- VHTeSe [R3m]: r2SCAN+rVV10 shifted to the HSE06 gap refractive index at long wavelengths 3.87, electronic permittivity 15.0, refractive index at 589 nm 5.18, birefringence at long wavelengths 0.701, birefringence at 589 nm 1.806, onset of direct absorption at 1 per μm 1.79 eV
- AgGa(IO3)4 [P-1]: r2SCAN+rVV10 shifted to the HSE06 gap refractive index at long wavelengths 2.08, electronic permittivity 4.34, refractive index at 589 nm 2.14, birefringence at long wavelengths 0.152, birefringence at 589 nm 0.169, Abbe number 25
- CsFeGaF6 [Imma]: r2SCAN+U shifted to the HSE06 gap refractive index at long wavelengths 1.50, electronic permittivity 2.24, refractive index at 589 nm 1.51, birefringence at long wavelengths 0.010, birefringence at 589 nm 0.010, Abbe number 73
- CrSeS [P-3m1]: r2SCAN+rVV10 shifted to the HSE06 gap refractive index at long wavelengths 4.52, electronic permittivity 20.4, refractive index at 589 nm 4.27, birefringence at long wavelengths 1.991, birefringence at 589 nm 1.440, onset of direct absorption at 1 per μm 0.76 eV
- Cs2SnBr2Cl2 [I4/mmm]: r2SCAN+rVV10 shifted to the HSE06 gap refractive index at long wavelengths 1.98, electronic permittivity 3.92, refractive index at 589 nm 2.43, birefringence at long wavelengths 0.106, birefringence at 589 nm 0.626, onset of direct absorption at 1 per μm 2.00 eV
- KNaMg2Si4O10F2 [C2/m]: r2SCAN shifted to the HSE06 gap refractive index at long wavelengths 1.53, electronic permittivity 2.33, refractive index at 589 nm 1.53, birefringence at long wavelengths 0.011, birefringence at 589 nm 0.011, Abbe number 89
- orthorhombic cesium perrhenate: r2SCAN shifted to the HSE06 gap refractive index at long wavelengths 1.79, electronic permittivity 3.19, refractive index at 589 nm 1.82, birefringence at long wavelengths 0.005, birefringence at 589 nm 0.006, Abbe number 35
- LuAgSe2 [P212121]: r2SCAN shifted to the HSE06 gap refractive index at long wavelengths 2.72, electronic permittivity 7.39, refractive index at 589 nm 2.98, birefringence at long wavelengths 0.096, birefringence at 589 nm 0.107, onset of direct absorption at 1 per μm 2.71 eV
- C10H4S4 [C2221]: r2SCAN+rVV10 shifted to the HSE06 gap refractive index at long wavelengths 2.04, electronic permittivity 4.17, refractive index at 589 nm 2.13, birefringence at long wavelengths 0.220, birefringence at 589 nm 0.246, Abbe number 16
- RbNbOBr4 [C2]: r2SCAN+rVV10 shifted to the HSE06 gap refractive index at long wavelengths 2.09, electronic permittivity 4.36, refractive index at 589 nm 2.24, birefringence at long wavelengths 0.234, birefringence at 589 nm 0.383, Abbe number 6.9
- C12H11N3O3 [P-1]: r2SCAN+rVV10 shifted to the HSE06 gap refractive index at long wavelengths 1.86, electronic permittivity 3.46, refractive index at 589 nm 2.01, birefringence at long wavelengths 0.642, birefringence at 589 nm 0.919, onset of direct absorption at 1 per μm 2.87 eV
- K2TlRhCl8 [P2/m]: r2SCAN+rVV10 shifted to the HSE06 gap refractive index at long wavelengths 1.93, electronic permittivity 3.71, refractive index at 589 nm 2.04, birefringence at long wavelengths 0.184, birefringence at 589 nm 0.263, onset of direct absorption at 1 per μm 2.55 eV
- Mn3O4F2 [P-1]: r2SCAN+U shifted to the HSE06 gap refractive index at long wavelengths 2.34, electronic permittivity 5.49, refractive index at 589 nm 2.56, birefringence at long wavelengths 0.190, birefringence at 589 nm 0.139, onset of direct absorption at 1 per μm 2.55 eV
- Sr2AuAs [Fm-3m]: r2SCAN+rVV10 shifted to the HSE06 gap refractive index at long wavelengths 4.39, electronic permittivity 19.3, refractive index at 589 nm 3.06, onset of direct absorption at 1 per μm 1.12 eV, calculated onset above band gap 0.34 eV, onset of direct absorption at 10 per μm 1.16 eV
- LiMnNpS4 [C2/c]: r2SCAN shifted to the HSE06 gap refractive index at long wavelengths 3.01, electronic permittivity 9.06, refractive index at 589 nm 2.35, birefringence at long wavelengths 0.272, birefringence at 589 nm 0.711, onset of direct absorption at 1 per μm 0.97 eV
- Cs2CeHoSe4 [P-3m1]: r2SCAN+rVV10 shifted to the HSE06 gap refractive index at long wavelengths 2.09, electronic permittivity 4.35, refractive index at 589 nm 2.15, birefringence at long wavelengths 0.059, birefringence at 589 nm 0.073, Abbe number 22